Crystal	Space group	experiment	Theory	Result
Ca2Cu3AgGe4	P-4m2	-	DFT-r2SCAN	average volume per atom 18 A^3/atom
BeAgKCl4	P21/m, #11	-	r²SCAN+rVV10	calculated smallest direct band-gap energy Eg,dir 4.15 eV
In2AgCa3	Cmmm, #65	-	DFT-r2SCAN	n(Ag 4d) per atom summed over filled states 9.9; EF-referenced center of mass of the occupied Ag 4d partial DOS -4.86 eV; n(In 5s) per atom summed over filled states 1.6; EF-referenced center of mass of the occupied In 5s partial DOS -5.27 eV; n(In 5p) per atom summed over filled states 2.9; EF-referenced center of mass of the occupied In 5p partial DOS -1.59 eV
Zr2MnK2Se6	C2/m, #12	-	r²SCAN+rVV10 shifted to the HSE06 gap	zero-frequency electronic refractive index 2.61; high-frequency dielectric constant ε∞ 6.83; index of refraction n for 589 nm light 3.33; optical anisotropy Δn in the long-wavelength limit 0.398; Δn(589 nm) 1.247; photon energy hν at the 1 per micron onset of direct absorption 1.95 eV
KLiGa2H8	R-3	-	DFT-r2SCAN	average QTAIM charge of K 0.86 e; average QTAIM charge of Li 0.90 e; average QTAIM charge of Ga 1.08 e; average QTAIM charge of H -0.49 e
KGe(CO3)(PO4)	P21	-	DFT-r2SCAN	hole effective mass at 16° from the c* axis 38 m0; b-axis hole mass mh,b 42 m0
CuPtMo3N	P213, #198	-	DFT-r2SCAN	distance between the nearest molybdenum and nitrogen atoms 2.10 Å; distance between the nearest platinum and copper atoms 2.52 Å
copper cobaltite	Imma, #74	CuCo2O4 (spinel, Fd-3m): optical gap 1.38 eV (powder, direct transition, 32 nm crystallites, diffuse reflectance)	DFT-HSE06	calculated smallest direct band-gap energy Eg,dir 1.06 eV